a-InGaZnO4 (cooling rate 270 K/ps), O atom (bonded to 2 In, 1 Ga and 1 Zn; 3.65 Å from the defect) at an O vacancy holding two H (charge +2; as one H on metal and a hydroxyl; the missing O was bonded to 1 In, 1 Ga and 2 Zn; nearest metals Ga at 1.8 Å, In at 2.1 Å, Zn at 2.4 Å, Zn at 2.5 Å and In at 3.5 Å) by DFT (r2SCAN) (remark: such values missed their lab check; a learned potential made the glass) → ¹⁷O NMR quadrupolar coupling parameter C_Q 0.77 MHz, electric field gradient asymmetry parameter 0.87